DFT results

GGA-PBEsol predicts that the CoCuAl (110) surface [F-43m] (9.8 Å thick layer) (remark: doubtful: it includes the strain energy of another functional's geometry) has a surface formation energy of 0.69 J/m².